formula  space group  system  method  remark  result
orthorhombic GeHf₂Si  Amm2, #38  in the Ti₂SiGe lattice  GGA-PBEsol  doubtful  mean carrier speed at the Fermi energy 5.520 10⁵ m/s
Ta2CrFe  Fm-3m  -  MACE-MPA-0 (machine-learned potential)  -  lowest optical-branch frequency at the BZ center (negative for an imaginary mode) 172.5 cm^-1
rhombohedral vanadium niobium molybdenum phosphide (VNbMoP₃)  R3, #146  +0.8% isotropic strain within the (0001) plane  GGA-PBEsol  -  lowest optical-branch frequency at the BZ center (negative for an imaginary mode) 200.2 cm^-1
rhombohedral Ga₂In₃P₃Sb₂  R3m, #160  +3% strain applied along the [11̄00] axis  r²SCAN  -  volume 27.4 Å³/atom
orthorhombic lead copper sulfide (Pb₂CuS₃)  Immm, #71  -  r²SCAN  -  volume 23.1 Å³/atom
rhombohedral magnesium cadmium selenide (Mg₂Cd₃Se₅)  R3̄m, #166  in the Mg₂Cd₃S₅ lattice  r2SCAN+SOC  -  calculated smallest direct gap 0.970 eV
orthorhombic Ti-Mo-Cu compound Ti₄Mo₃Cu  Pmmm, #47  -  GGA-PBEsol  -  bulk elastic modulus 173 GPa
orthorhombic scandium gallium aluminum nitride (ScGaAl₂N₄)  Cmmm, #65  -  TM  -  volume 9.4 Å³/atom
tetragonal hafnium monosulfide (HfS)  I4₁md, #109  -3% isotropic strain within the (001) plane  r²SCAN  -  length of lattice vector a 3.296 angstrom; c lattice constant 12.13 angstrom; ρ 10.61 g/cm^3; avg. NN distance r_NN 2.552 angstrom; d_min(Hf–first shell) 2.552 angstrom; largest Hf–ligand distance in the first coordination shell 2.586 angstrom
Cu2Sn3  P-3m1  -  rSCAN  -  near-Fermi-level density of states (DOS, window half-width ≈ 0.2 eV) 0.379 states/eV per atom
tetragonal Hf-Pd-Al compound HfPdAl₂  P4/mmm, #123  -  rev-vdW-DF2  -  near-Fermi-level density of states (DOS, window half-width ≈ 0.2 eV) 0.416 states/eV per atom; mean carrier speed at the Fermi energy 6.139 10⁵ m/s
cubic Ir-Cu compound IrCu₃  Pm3̄m, #221  -  GGA-PBEsol  -  volume 12.1 Å³/atom
tetragonal barium strontium bismuth fluoride (BaSrBiF)  P4/nmm, #129  -  LDA  -  volume 30.3 Å³/atom
tetragonal BaGe₃Si  I4mm, #107  -  GGA-PBEsol  -  formation energy -0.26 eV atom⁻¹
monoclinic V-In-Ga compound V₁₀InGa  C2/m, #12  +2% biaxial (100) strain at constant perpendicular cell length  HSE06  -  near-Fermi-level density of states (DOS, window half-width ≈ 0.4 eV) 0.572 states/eV per atom; strain-induced change in total energy 14.58 meV atom⁻¹; half-trace of the in-plane stress tensor (compression negative) 8.038 GPa
trigonal Cd₄S₃Se₃Zn₂  P3m1, #156  -  r²SCAN  doubtful  average ε_∞ 5.942; direction-averaged n(0) 2.438